{"compound": "Ru(CH3C(O)CHC(CH2)O)(acac)2 adsorbed on Ru(0001) precovered with 15.7 Si per nm²", "system": "1.59 nm² cell, acac: acetylacetonate", "method": "rev-vdW-DF2", "remark": "the search may have missed a lower arrangement of the layer", "net Bader charge on the adsorbate [e]": -4.08, "work function change on adsorption [eV]": -1.07, "highest harmonic wavenumber of the adsorbate [cm-1]": 3167}
{"compound": "TiF3 + H⁺ + 2e⁻ channel in the electron ionization of gas-phase TiHF3", "method": "CCSD(T)//ωB97X-D3(BJ)", "remark": "not checked against measurements", "thermochemical threshold energy at 0 K [eV]": 16.01}
{"compound": "wurtzite Al0.67Sc0.33N with Ca on 4.17% of the cation sites and Si on 4.17% of the cation sites", "system": "stress-free, one quasi-random Al28Sc16Si2Ca2N48 cell", "method": "r2SCAN", "static permittivity perpendicular to c (at fixed strain)": 9.76, "static permittivity along c (at fixed strain)": 12.89}
{"compound": "2H-MoSe2 (P63/mmc) with Br on 6.25% of the Se sites (2.0×10²¹ cm⁻³)", "system": "bulk layered crystal, periodic array of neutral dopants, at the undoped r2SCAN+rVV10 lattice, no spin-orbit coupling", "method": "TASK on r²SCAN+rVV10 geometries", "remark": "not checked against measurements; its carriers are neither clearly free nor bound", "magnetic moment per dopant [μB]": 0.95, "magnetic moment on Br [μB]": 0.04, "magnetic moment on Br's neighbors [μB]": 1.16}
{"compound": "SiHBr3 adspecies on the Si termination of NbSi2(10-12)", "method": "rev-vdW-DF2", "remark": "some starts fell apart, so it may be short-lived", "zero-point energy change on adsorption [eV]": -0.01, "net Bader charge on the adsorbate [e]": -0.07, "work function change on adsorption (one adsorbate per 1.53 nm²) [eV]": -0.11, "highest harmonic wavenumber of the adsorbate [cm-1]": 1981}
{"compound": "the gas-phase dissociative electron attachment e⁻ + RhMeF → RhMe + F⁻", "method": "r²SCAN-D4//ωB97X-D3(BJ)", "remark": "not checked against measurements; a ground state's spin is unsure", "thermochemical threshold energy at 0 K [eV]": 0.70}
{"compound": "isolated slab with 8 metal-atom layers built from bulk P21/c ZrO2 in the (-101) orientation", "system": "H2O uptake: 5 per 35 Å² per face", "method": "r²SCAN on r²SCAN+rVV10 geometries", "remark": "not checked against measurements", "energy relative to the bulk monoclinic (P21/c) phase and free H2O at 0 K [meV per cation]": -231.3}
{"compound": "interstitial Cl in non-crystalline In-Zn oxide of metal ratio In:Zn = 1:1", "system": "site optimized at q = -1 to chloride, Cl bound to In, Zn and Zn neighbors at 2.41, 2.61 and 2.80 Å respectively, εF at the CBM, Cl chemical potential from ½Cl2", "method": "HISS", "remark": "a learned potential made the glass; not checked against measurements; one site in one model", "formation energy (charge -1) [eV]": -1.36}
{"compound": "hexagonal titanium", "space_group": "P63/mmc", "system": "neutral V_Ti", "method": "r2SCAN", "remark": "not checked against measurements", "formation energy [eV]": 2.34}
{"compound": "gas-phase reaction BCl3 + CH3CH(CH3)OH → BCl2OCH(CH3)2 + HCl", "method": "PW6B95-D3(BJ)//ωB97X-D3(BJ)", "remark": "the same calculation in ωB97M-V missed its lab check on activation energies", "activation enthalpy at 298 K (from separated reactants, singlet path) [kJ/mol]": 17.4}
{"compound": "gallium(III) phosphide", "system": "Mg_Ga", "method": "r2SCAN", "Bader charge of the Mg atom (defect charge -1) [e]": 1.61}
{"compound": "amorphous Ga-Zn-O with Ga:Zn = 5:1", "system": "Ga atom (bonded to 5 O; 3.98 Å from the defect) at an O vacancy holding one H (charge +1; as H on metal; the missing O was bonded to 3 Ga; nearest metals Ga at 2.0 Å, Ga at 2.4 Å, Ga at 2.5 Å, Ga at 3.1 Å and Zn at 3.5 Å)", "method": "HSE06 on r²SCAN geometries", "remark": "such values missed their lab check; a learned potential made the glass; the sign means little, as η is near 1", "quadrupole coupling C_Q of ⁷¹Ga [MHz]": 12.0}
{"compound": "GaAs", "space_group": "F-43m", "system": "in shear on (111) along [-1-12], other stresses relaxed", "method": "r2SCAN", "volume change (at 1.4% shear strain) [%]": 0.0, "volume change (at 3.5% shear strain) [%]": 0.0, "volume change (at 7% shear strain) [%]": 0.0, "volume change (at 10.5% shear strain) [%]": -0.1, "volume change (at 14% shear strain) [%]": 0.0, "volume change (at 17.5% shear strain) [%]": -0.1}
{"compound": "clean (100) surface of silicon with p(2×2) ordering of buckled dimers", "system": "N atom (bonded to 2 H and C, and to Si of the surface) of intact adsorbed aniline, coverage = 0.85/nm2", "method": "r²SCAN on r²SCAN+rVV10 geometries", "Bader charge of N (ground state) [e]": -1.35, "Bader charge of N (with the core hole, counting its charge) [e]": -1.28, "adsorbate's gain of Bader electrons with the core hole (which overstates the charge transfer)": 0.28}
{"compound": "aluminum nitride", "system": "H_N, q = -1, S = 1/2, H displaced into an interstitial-vacancy-like configuration, defect density 1e20 cm⁻³, without electron-phonon scattering, isotropic average", "method": "r²SCAN + T-matrix and Boltzmann transport", "remark": "this method missed its lab check on dopants that give free carriers; the defect's scattering is probably a little low; leaves out scattering by the defect's spin or reorientation; the change in the bonds probably reaches beyond the atoms calculated", "lattice thermal conductivity at 300 K (free paths limited by boundaries to 20 nm) [W/(m K)]": 26.2, "lattice thermal conductivity at 300 K (free paths limited by boundaries to 100 nm) [W/(m K)]": 48.8, "lattice thermal conductivity at 300 K (free paths limited by boundaries to 1000 nm) [W/(m K)]": 69.6}
{"compound": "Ge–Ge bond cleavage in the SiGe cluster model GeH(SiH3)2-GeH3 by HF2⁻ in aqueous solution", "system": "with 3 extra water molecules treated explicitly, 1 mol L⁻¹ etchant, direct pathway involving no adduct", "method": "ωB97M-V/SMD//B3LYP-D4", "remark": "this method missed its lab check", "electronic energy of the reactant complex relative to the separated reactants [kJ/mol]": -26.0, "electronic energy of the first transition state relative to the separated reactants (Ge-F forms and Ge-Ge breaks) [kJ/mol]": 120.7, "electronic energy of the intermediate relative to the separated reactants (with the bond broken and a new group on the center) [kJ/mol]": 100.1, "electronic energy of the product complex relative to the separated reactants [kJ/mol]": -11.1}
{"compound": "gas-phase reaction Si(NMe2)3(O2CH) → SiH(NMe2)3 + CO2", "method": "ωB97M-V//PBE0-D3(BJ)", "remark": "not checked against measurements", "activation enthalpy at 298 K (one step) [kJ/mol]": 227.1, "Gibbs energy of activation at 298 K and 1 bar (one step) [kJ/mol]": 231, "Gibbs energy of activation at 500 K and 1 bar (one step) [kJ/mol]": 233, "Gibbs energy of activation at 700 K and 1 bar (one step) [kJ/mol]": 235}
{"compound": "borophosphosilicate glass with a 3:2:14 molar ratio of boron to phosphorus to silicon (model composition Si28B6P4O75)", "system": "reaction Si-O + H2O → Si-OH + H-O of one molecule with one Si-O bond, at the bond with the lowest-energy activated complex found", "method": "r²SCAN+rVV10", "remark": "barely checked against measurements; the glass is a bond-switching model; probably about 0.2 eV too low, to judge by coupled cluster on molecules; the molecule may have easier ways to react", "activation barrier (from the molecule's lowest state beside the bond) [eV]": 1.30}
{"compound": "perovskite CaTiO3", "system": "(001) film at -3% biaxial strain, space group Pm, pseudocubic axes a ≤ b", "method": "r²SCAN+rVV10", "remark": "not checked against measurements", "mean polar displacement of Ti along a [Å]": 0.002, "mean polar displacement of Ti along b [Å]": 0.000, "mean polar displacement of Ti along c [Å]": 0.130}
{"compound": "the gas-phase reaction NH3 + cyclo[CH2SiH2CH2SiH2] → CH3SiH2CH2SiH2NH2", "system": "second reactant: a molecular model of a carbosilane ring of two Si; surface modeled: a low-k organosilicate", "method": "transition-state theory with Eckart tunneling on ωB97M-V//ωB97X-D3(BJ)", "remark": "not checked against measurements", "log10 of the reaction probability per collision (100 °C, high-pressure limit)": -22.8, "log10 of the reaction probability per collision (200 °C, high-pressure limit)": -18.8, "log10 of the reaction probability per collision (300 °C, high-pressure limit)": -16.2, "log10 of the reaction probability per collision (400 °C, high-pressure limit)": -14.4}
{"compound": "charge-compensated Co-doped tetragonal HfO2 (P42/nmc) with Co on 6.25% of cation sites and vacancies on 3.12% of O sites", "system": "relaxed lattice parameters and positions (zero stress), one Hf30Co2O62 SQS, no configurational averaging", "method": "LDA", "remark": "not checked against measurements; the tetragonal cell is distorted, and is tetragonal only on average", "shortest edge of the pseudocubic cell [Å]": 5.002, "middle edge of the pseudocubic cell [Å]": 5.009, "longest edge of the pseudocubic cell [Å]": 5.077}
{"compound": "a-InGaZnO (In:Ga:Zn = 1:3:2)", "system": "O atom (bonded to 2 Ga and 1 Zn at 1.81 to 2.05 Å), pristine, quenched model 2", "method": "r²SCAN with semicore states", "remark": "such values missed their lab check; a learned potential made the glass; the sign means little, as η is near 1", "quadrupole coupling C_Q of ¹⁷O [MHz]": 4.30}
{"compound": "the aqueous equilibrium [Zn(CH2N5)(H2O)5]⁺ + CH2N5⁻ ⇌ [Zn(CH2N5)2(H2O)4] + H2O", "system": "ligand, in any protonation state: 5-aminotetrazolate", "method": "r²SCAN-D4/SMD//B3LYP-D4 with 12 explicit outer waters", "remark": "the same calculation in ωB97M-V/SMD missed its lab check; the method's mean absolute error on like measurements is 1.9 log units", "log10 of the binding constant at 25 °C": 2.7}
{"compound": "amorphous HfO2 sandwiched between TiN(001) electrodes with 5.2 additional O atoms/nm²", "system": "O atom (bonded to 2 Ti at 1.85 to 2.08 Å and 1 Hf at 2.06 Å; 2.4 Å from the defect's centre; 1.5 Å outside the electrode's outer plane) at interstitial F (2.5 Å into the amorphous HfO2 from the electrode's outer plane) in a stack", "method": "LAK ΔSCF on r²SCAN geometries", "remark": "atoms' shifts narrowly missed their lab check; one small model of the interface; the stack has a lower, rebuilt form; includes a wider rearrangement of the stack; atoms move off their sites; the oxide's binding energies are probably too high", "core-level O 1s binding energy (from the Fermi level, calibrated to one measured line) [eV]": 529.26}
{"compound": "the reaction AlH(dmap)* → Al(dmap)* + H* on Al-terminated θ-CuAl2(001)", "system": "dmap: 1-dimethylamino-2-propoxide", "method": "rev-vdW-DF2", "remark": "the saddle has no imaginary mode on a rigid slab; the surface itself rearranges", "Al-H distance in the transition state (breaking bond) [Å]": 3.08, "zero-point correction to the forward barrier [eV]": -0.04}
{"compound": "gas-phase EI fragmentation pathway RuF2(CO)2 + e⁻ → [RuF2(CO)]⁺ + CO + 2e⁻", "method": "ωB97M-V//ωB97X-D3(BJ)", "remark": "not checked against measurements; a ground state's spin is unsure", "thermochemical threshold energy at 0 K [eV]": 10.39}
{"compound": "a-InGaZnO (In:Ga:Zn = 1:3:6)", "system": "Zn atom (bonded to 4 O; to 5 O without the defect; 2.11 Å from the defect) at an O vacancy holding two H (charge +2; as one H on metal and a hydroxyl; the missing O was bonded to 1 Ga and 3 Zn; nearest metals Ga at 1.8 Å, Zn at 2.1 Å, Zn at 2.3 Å, Zn at 2.8 Å and Zn at 3.3 Å)", "method": "LAK on r²SCAN geometries", "remark": "such values missed their lab check; a learned potential made the glass; the structure isn't a minimum in HSE06", "quadrupole coupling C_Q of ⁶⁷Zn [MHz]": 27.4}
{"compound": "isolated neutral Ne–Hg atom pair", "system": "head-on impact, CM-frame energies, lowest electronic state obtained", "method": "scalar-relativistic LDA", "remark": "not checked against measurements", "distance of closest approach (at 1000 eV) [Å]": 0.533, "distance of closest approach (at 3000 eV) [Å]": 0.3636}
{"compound": "silicon dangling bond with back bonds to two oxygen atoms and one silicon atom near the interface of SiO2 with Si0.75Ge0.25(110) strained to match the silicon lattice", "system": "1.4 Å into the amorphous SiO2 from interface 1, total charge +1, reaction: Si-H + H on an anion → bare Si + H2", "method": "r2SCAN", "remark": "one path at one site in one model; only H's modes are counted; the same calculation in HSE06 missed its lab check", "zero-point correction to the forward barrier (with hydrogen) [eV]": -0.148, "zero-point correction to the forward barrier (with deuterium) [eV]": -0.105, "zero-point correction to the reverse barrier (with hydrogen) [eV]": -0.019, "zero-point correction to the reverse barrier (with deuterium) [eV]": -0.014, "zero-point correction to the reaction energy (with hydrogen) [eV]": -0.129, "zero-point correction to the reaction energy (with deuterium) [eV]": -0.091}
{"compound": "isolated neutral Cu–Ta atom pair", "system": "lowest electronic state found, classical scattering, repulsive part of the potential, vs. center-of-mass energy", "method": "scalar-relativistic MP2", "remark": "not checked against measurements; less sure, as one determinant describes the pair poorly", "momentum-transfer cross section (at 100 eV) [Å²]": 4.08, "momentum-transfer cross section (at 300 eV) [Å²]": 2.68}
{"compound": "a vacancy of P beside a vacancy of P in the same plane in free-standing monolayer phosphorene", "method": "HSE06", "most stable charge with Fermi level in mid gap [e]": 0.00, "only stable charge [e]": 0.00}
{"compound": "gas-phase reaction Ga(OtBu)3 → Ga(OtBu)2 + OtBu", "method": "PBE0-D3(BJ)", "Ga-O distance to the leaving ligand in the reactant [Å]": 1.768, "total Wiberg-Mayer bond order to the leaving ligand": 0.86, "relaxed force constant of the bond that breaks [N/m]": 371, "Bader charge on the leaving ligand in the reactant [e]": -0.62, "electronic dissociation energy to unrelaxed fragments [kJ/mol]": 382}